First-principles data

1. Ca2RaO3 (space group P-3m1): DFT (r2SCAN) electronic permittivity by r2SCAN 3.84
2. Pnma Ni3B(001) on P42/nmc ZrO2(101): r2SCAN+rVV10 with HSE06 band edges (remark: this method failed a lab check: a barrier's change between two metals on one substrate) electron barrier 1.92 eV, hole barrier 3.77 eV
3. film of Zn (0001) on wolframite-type MgWO4 (−111): r2SCAN+rVV10 (remark: this method failed a lab check: a work of adhesion's change between two substrates) work of separation 0.400 J/m², work of adhesion (at most twice the metal's surface energy) 0.395 J/m², contact angle 108 degrees
4. WS2 (0001) [P63/mmc] on top of GaN (110) [F-43m], coincidence cell 3: r2SCAN+rVV10 with HSE06 band edges valence offset (film less substrate) 0.969 eV, conduction offset (film less substrate) -0.531 eV
5. R3m InSe(0001) on R3m CsGeI3(11-20): r2SCAN+rVV10 with HSE06 band edges valence offset (film less substrate) -0.400 eV, conduction offset (film less substrate) -0.344 eV
6. Sb (0001) [R-3m]/AlP (110) [F-43m] junction: r2SCAN+rVV10 shortest distance across 2.82 Å, interface dipole -0.394 eV
7. film of Nb (110) [Im-3m] on La2O2S (0001) [P-3m1], coincidence cell 2: r2SCAN+rVV10 with HSE06 band edges (remark: this method failed a lab check: a barrier's change between two metals on one substrate) electron barrier 0.702 eV, hole barrier 3.38 eV
8. Mg (0001) [P63/mmc]/Sr3P2O8 (0001) [R-3m] junction: r2SCAN+rVV10 shortest distance across 2.22 Å, interface dipole 2.77 eV
9. La2Hf2O7 (110) [Fd-3m]/Si (110) [Fd-3m] junction: r2SCAN+rVV10 work of separation 1.24 J/m², shortest distance across 1.70 Å, interface dipole -1.95 eV
10. Ca2PI (10-14) [R-3m] on top of BaSnO3 (110) [Pm-3m]: r2SCAN+rVV10 with HSE06 band edges valence offset (film less substrate) 2.52 eV, conduction offset (film less substrate) 2.26 eV
11. Ag (110) [Fm-3m]/Ru (10-10) [P63/mmc] junction, coincidence cell 3: r2SCAN+rVV10 work of separation 2.77 J/m², shortest distance across 2.60 Å, contact potential -0.599 eV
12. Hf5Te4 (110) [I4/m]/CuS (0001) [P63/mmc] junction: r2SCAN+rVV10 shortest distance across 2.38 Å
13. Pt2Si (101) [I4/mmm]/WC (10-10) [P-6m2] junction: r2SCAN+rVV10 work of separation 3.24 J/m², shortest distance across 2.07 Å, contact potential -0.497 eV
14. Na(110) on KBr(001) (rock salt structure): r2SCAN+rVV10 spacing 3.42 Å
15. GaSr on a SiO2 substrate: r2SCAN with HSE06 band edges (remark: a learned potential made the glass; doubtful) hole barrier 6.37 eV
16. VTc (110) [Pm-3m]/Ni3S2 (10-11) [R32] junction: r2SCAN+rVV10 work of separation 3.23 J/m², shortest distance across 2.30 Å, contact potential 0.219 eV
17. film of InBi (102) [P4/nmm] on 4H SiC (11-20): r2SCAN+rVV10 with HSE06 band edges (remark: this method failed a lab check: a barrier's change between two metals on one substrate) electron barrier 1.69 eV, hole barrier 1.46 eV
18. GdVO4 (100) [I41/amd]/MoTe2 (0001) [P63/mmc] junction: r2SCAN+rVV10 work of separation 0.382 J/m², shortest distance across 3.11 Å, interface dipole 0.113 eV
19. Ga3CuAs2Te2 (space group P-4m2): DFT (r2SCAN) theoretical least direct gap 0.32 eV
20. BiAl0.5Lu0.5O3/K0.5Na0.5SbO3 on K0.5Na0.5SbO3(001): a dielectric-dependent hybrid+SOC (remark: this method failed a lab check: barrier for electrons) electron barrier from the first layer into the second -1.77 eV
21. AlTaHfC (space group P-6m2): r2SCAN+rVV10 volume 15.2 Å³/atom
22. Mo(110) on B2O3(01−11) (trigonal boria structure): r2SCAN+rVV10 spacing 1.98 Å
23. film of Ta2Se (001) [P4/nmm] on CdSe (110) [F-43m]: r2SCAN+rVV10 with HSE06 band edges (remark: this method failed a lab check: a barrier's change between two metals on one substrate) electron barrier -0.302 eV, hole barrier 1.69 eV
24. film of Rh (111) on ilmenite-type ZnTiO3 (0001): r2SCAN+rVV10 spacing 1.96 Å